DFT results

With DFT (PBEsol), we obtain for K₂IrBr₆(111) surface (space group #225) (film thickness 11.7 Å) a density of states within about 0.2 eV of the Fermi energy of 0.881 states/eV per atom.

Calculations on CaCu₂As₂ (space group #164) with r2SCAN meta-GGA yield a density of states within about 0.2 eV of the Fermi energy of 0.592 states/eV per atom.

With v2-sregTM, we obtain for a (111)-oriented slab of Pd₆Zn₂B (roughly 9 angstroms thick, using the ordered phase's crystallographic axes, outermost palladium atoms replaced by platinum) (remark: doubtful) a density of states within about 0.2 eV of the Fermi energy of 0.490 states/eV per atom.

With r2SCAN meta-GGA, we obtain for Sc2Cu2Zn (space group P4/mbm) a density of states within about 0.2 eV of the Fermi energy of 0.864 states/eV per atom.

Calculations on CuHfP₂(100) surface (space group #129) (film thickness 10.6 Å) with r²SCAN+SOC yield a density of states within about 0.2 eV of the Fermi energy of 0.327 states/eV per atom.

Calculations on the (10-11) surface of PrAl2Si2 (space group P-3m1) (6.4 Å film) with DFT (PBEsol) (remark: doubtful) yield a density of states within about 0.2 eV of the Fermi energy of 1.558 states/eV per atom.

With HSE06 hybrid DFT, we obtain for Ti₅In₂Sb(100) surface (space group #139) (film thickness 8.3 Å) a density of states within about 0.2 eV of the Fermi energy of 0.575 states/eV per atom.

Calculations on TaMo(100) surface (space group #12) (film thickness 15.9 Å) with r²SCAN+SOC (remark: doubtful) yield a density of states within about 0.2 eV of the Fermi energy of 0.654 states/eV per atom.